bcc-W(110)/B20-CoSi(001) heterointerface, lower crystal first, 8:3 ratio of surface cells, max. strain 1.9%, 10° between close-packed directions of adjacent crystals by r2SCAN + Landauer transport (remark: this method missed its lab check on sharp joins of pure metals; an idealized interface; sensitive to the cell, as the crystal has few channels) -> specific resistance 26.7 fΩ m², mean electron reflection probability (incident from the lower W) 96.5 %, mean electron reflection probability (incident from the upper CoSi) 55.5 %, Landauer conductance per area 0.02842 ×10¹⁵ S/m²
Σ77 (8-23)[11-2] symmetric tilt grain boundary in fcc Ir by PBEsol+SOC + Landauer transport (remark: the same calculation in r2SCAN missed its lab check; may not be converged) -> specific resistance 0.472 fΩ m², mean electron reflection probability 47.9 %, Landauer conductance per area 1.013 ×10¹⁵ S/m²
Σ5(310) symmetric tilt grain boundary with tilt axis [001] in fcc copper by PBEsol + Landauer transport (remark: the same calculation in r2SCAN missed its lab check) -> specific resistance 0.152 fΩ m², mean electron reflection probability 14.8 %, Landauer conductance per area 0.9773 ×10¹⁵ S/m²
bcc Mo(110) / D023 Al3Zr(114) junction, lower crystal first, 16:2 ratio of surface cells, max. strain 1.9%, 15° between close-packed directions of adjacent crystals by LAK + Landauer transport (remark: the same calculation in r2SCAN missed its lab check on sharp joins of pure metals; an idealized interface) -> specific resistance 2.13 fΩ m², mean electron reflection probability (incident from the lower Mo) 76.5 %, mean electron reflection probability (incident from the upper Al3Zr) 32.9 %, Landauer conductance per area 0.2563 ×10¹⁵ S/m²
asymmetric 40.5° grain boundary (5 -14 3)/(-5 -13 6) (Σ23) in fcc Au by PBEsol+SOC + Landauer transport (remark: the same calculation in r2SCAN missed its lab check; a form of nearly equal energy has another resistance; may not be converged) -> specific resistance 0.305 fΩ m², mean electron reflection probability (incident from the (5 -14 3) grain) 21.5 %, mean electron reflection probability (incident from the (-5 -13 6) grain) 20.8 %, Landauer conductance per area 0.6922 ×10¹⁵ S/m²
the hcp Ru(0001) / C11b WSi2(110) junction, listed from the bottom up, matched at 3:1 surface cells, strained by up to 2%, close-packed rows parallel by LAK + Landauer transport (remark: the same calculation in r2SCAN missed its lab check on sharp joins of pure metals; an idealized interface; sensitive to the cell, as the crystal has few channels) -> specific resistance 13.3 fΩ m², mean electron reflection probability (incident from the lower Ru) 96.7 %, mean electron reflection probability (incident from the upper WSi2) 55.8 %, Landauer conductance per area 0.05728 ×10¹⁵ S/m²
(120) twin boundary of NiSi with the MnP structure by PBEsol + Landauer transport (remark: the same calculation in r2SCAN missed its lab check on pure metals' clean boundaries) -> specific resistance 1.73 fΩ m², mean electron reflection probability 51.0 %, Landauer conductance per area 0.2952 ×10¹⁵ S/m²
the asymmetric 35.4° grain boundary (1 -4 1)/(-11 -4 5) (Σ27) in L12 Al3Sc by r2SCAN + Landauer transport (remark: this method missed its lab check on pure metals' clean boundaries) -> specific resistance 1.77 fΩ m², mean electron reflection probability (incident from the (1 -4 1) grain) 50.8 %, mean electron reflection probability (incident from the (-11 -4 5) grain) 49.7 %, Landauer conductance per area 0.2842 ×10¹⁵ S/m²
fcc Rh(111)/Rh(111) interface with 3.6 × 10¹⁴ Si atoms/cm² between the two sides, lower layer first, close-packed directions parallel, aligned electrodes by LAK + Landauer transport (remark: the same calculation in r2SCAN missed its lab check on sharp joins of pure metals; an idealized interface; a lower structure may exist) -> specific resistance 0.239 fΩ m², mean electron reflection probability 34.6 %, Landauer conductance per area 1.449 ×10¹⁵ S/m²
the MnP-type NiSi(010) / C11b WSi2(110) junction, listed from the bottom up, matched at 5:8 surface cells, strained by up to 2.2%, each crystal's close-packed rows turned from the last one's by 2° by r2SCAN + Landauer transport (remark: this method missed its lab check on sharp joins of pure metals; an idealized interface; sensitive to the cell, as the crystal has few channels) -> specific resistance 10.4 fΩ m², mean electron reflection probability (incident from the lower NiSi) 88.3 %, mean electron reflection probability (incident from the upper WSi2) 47.7 %, Landauer conductance per area 0.06517 ×10¹⁵ S/m²
the Σ5 (790)/(11 -3 0)[001] asymmetric tilt grain boundary in bcc W by LAK + Landauer transport (remark: the same calculation in r2SCAN missed its lab check) -> specific resistance 1.76 fΩ m², mean electron reflection probability (incident from the (790) grain) 54.8 %, mean electron reflection probability (incident from the (11 -3 0) grain) 58.4 %, Landauer conductance per area 0.3215 ×10¹⁵ S/m²
Al-terminated θ-CuAl2(110) / CsCl-type IrAl(110) junction, lower crystal first, 5:8 ratio of surface cells, max. strain 0.1%, 22° between close-packed directions of adjacent crystals by r2SCAN + Landauer transport (remark: this method missed its lab check on sharp joins of pure metals; an idealized interface; may not be converged; a lower structure may exist) -> specific resistance 5.27 fΩ m², mean electron reflection probability (incident from the lower CuAl2) 85.1 %, mean electron reflection probability (incident from the upper IrAl) 56.0 %, Landauer conductance per area 0.1337 ×10¹⁵ S/m²
CsCl-type NiAl(110) / 4 atomic planes of W2N (fcc metal with ordered N in half of its octahedral holes)(001) / CsCl-type NiAl(110) junction, layers named in order from the bottom, domain matching 3:2:3 in surface cells, strain within 3.7%, close-packed rows offset in azimuth by 11° then 11° relative to the preceding layer by r2SCAN + Landauer transport (remark: this method missed its lab check on sharp joins of pure metals; an idealized interface) -> specific resistance 2.08 fΩ m², mean electron reflection probability 68.0 %, Landauer conductance per area 0.3263 ×10¹⁵ S/m²
(31-44) twin grain boundary in hcp ruthenium by r2SCAN + Landauer transport (remark: this method missed its lab check) -> specific resistance 0.604 fΩ m², mean electron reflection probability 50.1 %, Landauer conductance per area 0.8291 ×10¹⁵ S/m²
bcc-Mo(110)/B20-PdAl(001) heterointerface, lower crystal first, 20:6 ratio of surface cells, max. strain 0.9%, 5° between close-packed directions of adjacent crystals by PBEsol + Landauer transport (remark: the same calculation in r2SCAN missed its lab check on sharp joins of pure metals; an idealized interface) -> specific resistance 3.22 fΩ m², mean electron reflection probability (incident from the lower Mo) 82.9 %, mean electron reflection probability (incident from the upper PdAl) 47.4 %, Landauer conductance per area 0.2025 ×10¹⁵ S/m²
the asymmetric 35.4° grain boundary (1 -4 1)/(-11 -4 5) (Σ27) in CsCl-type RhAl by r2SCAN + Landauer transport (remark: this method missed its lab check on pure metals' clean boundaries) -> specific resistance 3.39 fΩ m², mean electron reflection probability (incident from the (1 -4 1) grain) 60.7 %, mean electron reflection probability (incident from the (-11 -4 5) grain) 58.9 %, Landauer conductance per area 0.1765 ×10¹⁵ S/m²
the asymmetric 54° grain boundary (-10 -3 -1)/(9 4 -3) in θ-CuAl2 by r2SCAN + Landauer transport (remark: this method missed its lab check on pure metals' clean boundaries; may not be converged) -> specific resistance 1.04 fΩ m², mean electron reflection probability (incident from the (-10 -3 -1) grain) 49.2 %, mean electron reflection probability (incident from the (9 4 -3) grain) 49.4 %, Landauer conductance per area 0.4738 ×10¹⁵ S/m²
interface of hexagonal close-packed osmium (0001) with face-centered cubic iridium (111), ordered bottom → top, strained ≤0.4%, close-packed directions in parallel by LAK + Landauer transport (remark: the same calculation in r2SCAN missed its lab check; an idealized interface) -> specific resistance 0.359 fΩ m², mean electron reflection probability (incident from the lower Os) 28.0 %, mean electron reflection probability (incident from the upper Ir) 44.5 %, Landauer conductance per area 1.010 ×10¹⁵ S/m²
(221)/[1-10] STGB in C11b MoSi2 by r2SCAN + Landauer transport (remark: this method missed its lab check on pure metals' clean boundaries; sensitive to the cell, as the crystal has few channels) -> specific resistance 25.5 fΩ m², mean electron reflection probability 74.8 %, Landauer conductance per area 0.02938 ×10¹⁵ S/m²
fcc Cu(001) / bcc W(001) junction, lower crystal first, 8:5 ratio of surface cells, max. strain 0.5%, 18° between close-packed directions of adjacent crystals by r2SCAN + Landauer transport (remark: this method missed its lab check; an idealized interface; it has moments that may be an artifact) -> specific resistance 1.30 fΩ m², mean electron reflection probability (incident from the lower Cu) 61.1 %, mean electron reflection probability (incident from the upper W) 51.3 %, Landauer conductance per area 0.4328 ×10¹⁵ S/m²
(30-34) symmetric tilt grain boundary about the [1-210] axis in hcp Os by PBEsol + Landauer transport (remark: the same calculation in r2SCAN missed its lab check) -> specific resistance 0.604 fΩ m², mean electron reflection probability 45.8 %, Landauer conductance per area 0.7580 ×10¹⁵ S/m²
bcc W(110) / one sheet of h-BN / bcc W(110) junction, bottom to top, 7:9:7 surface-cell match, max strain 1.6%, close-packed rows of each layer rotated 6° then 6° from the layer below, zigzag rows for the sheet by LAK + Landauer transport (remark: the same calculation in r2SCAN missed its lab check on sharp joins of pure metals; an idealized interface; a layer is distorted or partly rebuilt) -> specific resistance 9.75 fΩ m², mean electron reflection probability 87.4 %, Landauer conductance per area 0.08965 ×10¹⁵ S/m²
fcc silver(111) / fcc copper(111), lower crystal first, 3:4 ratio of surface cells, max. strain 0.3%, 30° between close-packed directions of adjacent crystals by PBEsol + Landauer transport (remark: the same calculation in r2SCAN missed its lab check; an idealized interface) -> specific resistance 0.238 fΩ m², mean electron reflection probability (incident from the lower Ag) 8.41 %, mean electron reflection probability (incident from the upper Cu) 29.1 %, Landauer conductance per area 0.7875 ×10¹⁵ S/m²
the Σ73 (1 1 12)[1-10] symmetric tilt grain boundary in bcc Ta by r2SCAN + Landauer transport (remark: this method missed its lab check) -> specific resistance 0.523 fΩ m², mean electron reflection probability 48.1 %, Landauer conductance per area 0.9198 ×10¹⁵ S/m²
CsCl-type NiAl(110) / about 10 Å of melt-quenched Ti2ON / CsCl-type NiAl(110) junction, lowest-energy of 3 small samples, layers listed bottom to top, close-packed rows parallel by LDA + Landauer transport (remark: the same calculation in r2SCAN missed its lab check on sharp joins of pure metals; a learned potential made the glass; its magnetic state is unsure) -> specific resistance 3.95 fΩ m², mean electron reflection probability 80.6 %, Landauer conductance per area 0.2039 ×10¹⁵ S/m²
CsCl-type RuAl(110)/7.9 O atoms per nm²/CsCl-type RuAl(110) junction, sequence from the lowest layer up, close-packed atomic rows parallel to each other by r2SCAN + Landauer transport (remark: this method missed its lab check on sharp joins of pure metals; an idealized interface) -> specific resistance 2.06 fΩ m², mean electron reflection probability 73.7 %, Landauer conductance per area 0.3573 ×10¹⁵ S/m²
the fcc Cu(111) / fcc Al(111) junction, listed from the bottom up, matched at 9:7 surface cells, strained by up to 0.7%, each crystal's close-packed rows turned from the last one's by 19° by LAK + Landauer transport (remark: the same calculation in r2SCAN missed its lab check; an idealized interface) -> specific resistance 0.408 fΩ m², mean electron reflection probability (incident from the lower Cu) 26.7 %, mean electron reflection probability (incident from the upper Al) 39.6 %, Landauer conductance per area 0.8133 ×10¹⁵ S/m²
MnP-type PtSi(010) / 4 atomic planes of hcp Ru(0001) / MnP-type PtSi(010) junction, layers named in order from the bottom, domain matching 3:16:3 in surface cells, strain within 3.1%, close-packed rows offset in azimuth by 8° then 8° relative to the preceding layer by LAK + Landauer transport (remark: the same calculation in r2SCAN missed its lab check on sharp joins of pure metals; an idealized interface; a lower structure may exist) -> specific resistance 3.66 fΩ m², mean electron reflection probability 60.6 %, Landauer conductance per area 0.1656 ×10¹⁵ S/m²
rock-salt TaN(001) barrier layer of 4 atomic planes between fcc Cu(111) leads, written from the bottom layer up, lattice-matched with 5:3:5 surface cells, strains up to 2.8%, close-packed rows misoriented by 14° at the lower interface and 14° at the upper, upper lead in the same crystal orientation as the lower by r2SCAN + Landauer transport (remark: this method missed its lab check on sharp joins of pure metals; an idealized interface) -> specific resistance 2.49 fΩ m², mean electron reflection probability 73.4 %, Landauer conductance per area 0.2955 ×10¹⁵ S/m²
Σ3 (112)[1-10] symmetric tilt grain boundary in CsCl-type NiAl by r2SCAN + Landauer transport (remark: this method missed its lab check on pure metals' clean boundaries) -> specific resistance 0.290 fΩ m², mean electron reflection probability 23.3 %, Landauer conductance per area 0.8026 ×10¹⁵ S/m²
the Σ67 (972)[-111] symmetric tilt grain boundary in bcc Mo by r2SCAN + Landauer transport (remark: this method missed its lab check; may not be converged) -> specific resistance 0.768 fΩ m², mean electron reflection probability 47.5 %, Landauer conductance per area 0.6185 ×10¹⁵ S/m²
about 10 Å of melt-quenched Ta3SiN2 sandwiched between fcc Cu(111) contacts, the lowest in energy of 3 small samples, listed from the bottom up, close-packed rows parallel, the two leads twinned by LAK + Landauer transport (remark: the same calculation in r2SCAN missed its lab check on sharp joins of pure metals; a learned potential made the glass) -> specific resistance 2.68 fΩ m², mean electron reflection probability 75.0 %, Landauer conductance per area 0.2794 ×10¹⁵ S/m²